First-principles data

- Ge2Nb2O7 (P2_1): r2SCAN ⟨q_Bader⟩(Ge) 1.39 e, ⟨q_Bader⟩(Nb) 2.84 e, ⟨q_Bader⟩(O) -1.21 e
- CsO9P3Zn (R3): r2SCAN ⟨q_Bader⟩(Cs) 0.93 e, ⟨q_Bader⟩(Zn) 1.50 e, ⟨q_Bader⟩(P) 3.86 e, ⟨q_Bader⟩(O) -1.56 e
- Ca16Mg12Pd (Cm): r2SCAN ⟨q_Bader⟩(Ca) 1.11 e, ⟨q_Bader⟩(Mg) -1.21 e, ⟨q_Bader⟩(Pd) -3.21 e
- Cr4Al13Si4 (F-43m): r2SCAN ⟨q_Bader⟩(Cr) -1.60 e, ⟨q_Bader⟩(Al) 1.00 e, ⟨q_Bader⟩(Si) -1.66 e
- BaO4Te (Pbcn): r2SCAN ⟨q_Bader⟩(Ba) 1.69 e, ⟨q_Bader⟩(Te) 3.38 e, ⟨q_Bader⟩(O) -1.27 e
- FeO24P6U3 (R3): r2SCAN+U ⟨q_Bader⟩(Fe) 2.14 e, ⟨q_Bader⟩(U) 3.07 e, ⟨q_Bader⟩(P) 3.90 e, ⟨q_Bader⟩(O) -1.45 e
- MnIrSb6 (C2/m): r2SCAN+rVV10 ⟨q_Bader⟩(Mn) 0.52 e, ⟨q_Bader⟩(Ir) -0.87 e, ⟨q_Bader⟩(Sb) 0.06 e
- Se3Zr2 (P-31c): r2SCAN ⟨q_Bader⟩(Zr) 1.77 e, ⟨q_Bader⟩(Se) -1.18 e
- InSbTe3 (P2_1/m): r2SCAN+rVV10 ⟨q_Bader⟩(In) 0.87 e, ⟨q_Bader⟩(Sb) 0.61 e, ⟨q_Bader⟩(Te) -0.49 e
- O7Ti2Tm2 (Fd-3m): r2SCAN ⟨q_Bader⟩(Tm) 2.24 e, ⟨q_Bader⟩(Ti) 2.39 e, ⟨q_Bader⟩(O) -1.32 e
- La4MgMo2O12 (P-1): r2SCAN+U ⟨q_Bader⟩(La) 2.17 e, ⟨q_Bader⟩(Mg) 1.76 e, ⟨q_Bader⟩(Mo) 2.59 e, ⟨q_Bader⟩(O) -1.30 e
- CaCo2Ga (Pmma): r2SCAN ⟨q_Bader⟩(Ca) 1.33 e, ⟨q_Bader⟩(Co) -0.32 e, ⟨q_Bader⟩(Ga) -0.70 e
- ScRh3In2 (P-3m1): r2SCAN ⟨q_Bader⟩(Sc) 1.61 e, ⟨q_Bader⟩(Rh) -0.90 e, ⟨q_Bader⟩(In) 0.54 e
- Cu2GeTe3 (Cc): r2SCAN+rVV10 ⟨q_Bader⟩(Cu) 0.19 e, ⟨q_Bader⟩(Ge) 0.40 e, ⟨q_Bader⟩(Te) -0.26 e
- BaCr2(P2O7)2 (P-1): r2SCAN+U ⟨q_Bader⟩(Ba) 1.71 e, ⟨q_Bader⟩(Cr) 2.01 e, ⟨q_Bader⟩(P) 3.88 e, ⟨q_Bader⟩(O) -1.52 e
- CoCsF3 (C2/m): r2SCAN+U ⟨q_Bader⟩(Cs) 0.92 e, ⟨q_Bader⟩(Co) 1.52 e, ⟨q_Bader⟩(F) -0.81 e
- La2Mg3 (P4/mmm): r2SCAN ⟨q_Bader⟩(La) 0.64 e, ⟨q_Bader⟩(Mg) -0.43 e
- BaEu2Mn2O7 (Cmcm): r2SCAN+U ⟨q_Bader⟩(Ba) 1.57 e, ⟨q_Bader⟩(Eu) 1.92 e, ⟨q_Bader⟩(Mn) 1.85 e, ⟨q_Bader⟩(O) -1.30 e
- C8H36N4O16P4 (P-1): r2SCAN+rVV10 ⟨q_Bader⟩(C) -0.08 e, ⟨q_Bader⟩(H) 0.39 e, ⟨q_Bader⟩(P) 3.65 e, ⟨q_Bader⟩(O) -1.45 e, ⟨q_Bader⟩(N) -1.16 e
- DyFe2Si2 (I4/mmm): r2SCAN ⟨q_Bader⟩(Dy) 1.57 e, ⟨q_Bader⟩(Fe) 0.05 e, ⟨q_Bader⟩(Si) -0.83 e
- Pt7SnP2 (I4/mmm): r2SCAN ⟨q_Bader⟩(Pt) -0.26 e, ⟨q_Bader⟩(Sn) 1.19 e, ⟨q_Bader⟩(P) 0.33 e
- PdSnSr2 (Amm2): r2SCAN ⟨q_Bader⟩(Sr) 1.32 e, ⟨q_Bader⟩(Pd) -1.41 e, ⟨q_Bader⟩(Sn) -1.23 e
- NaNbSe4Ti (Cm): r2SCAN ⟨q_Bader⟩(Na) 0.86 e, ⟨q_Bader⟩(Ti) 1.64 e, ⟨q_Bader⟩(Nb) 1.61 e, ⟨q_Bader⟩(Se) -1.03 e
- C30H36S4 (P-1): r2SCAN+rVV10 ⟨q_Bader⟩(C) -0.05 e, ⟨q_Bader⟩(H) 0.02 e, ⟨q_Bader⟩(S) 0.21 e